At the DD-PBE0 on HSE06 geometries level, the Vac_Ge-Vac_O complex in hexagonal germanium oxide (charge +1, spin 1/2, about C1 symmetry, nucleus: Ge with 4 O at 1.74 to 1.75 Å, 4.42 Å from the atom with the most spin) (remark: the isotropic part lacks core polarization) shows an isotropic ⁷³Ge hyperfine coupling a of 0.83 MHz and an axial ⁷³Ge hyperfine coupling b (A∥ = a + 2b) of -0.02 MHz.